crystal & functional & remark & energy of substitutional O relative to the lowest-energy O configuration there [eV] & energy of O in the interstitial position above its ground-state configuration there [eV] \\
\hline
O diffusion along the Σ9 (221)[1-10] STGB in bcc W & r2SCAN meta-GGA & this method missed its lab check & 0.69 & 0.00 \\
O diffusion in bulk Cu & rev-vdW-DF2 & the same calculation in r2SCAN missed its lab check & 0.25 & 0.00 \\